First-principles data

With MS-B86bl, we obtain for Sr3In2O6 [I4/mmm] (on the lattice of Sr3Ga2O6) a theoretical VBM–CBM gap of 1.62 eV.